DFT results

| Crystal | Symmetry | Method | Computed band gap [eV] |
|---|---|---|---|
| ZrHfN2O | I4mm | HSE12 | 3.20 |